First-principles data

compound  space group  theory  volume [Å³/atom]
Y2TiAlO6  P4/mmm  PBE  11.0
monoclinic BaSeTe  Cc  PBEsol  36.1